Computed values

Crystal	Space group	Functional	Mixing energy relative to LiTaO<sub>3</sub> and LiNbO<sub>3</sub> in the R3c structure [meV/atom]
Li<sub>2</sub>TaNbO<sub>6</sub>	No. 146	PBEsol	2.601